DFT results

B11 TiAg [P4/nmm], (100) surface, 5.7 Å film / PET-OMAD-S (machine-learned potential) / surface energy 1.84 J/m²
PtCuAl4 [R-3m], (11-20) surface, 6.2 Å film / PBE (remark: doubtful: it includes the strain energy of another functional's geometry) / surface energy 1.42 J/m²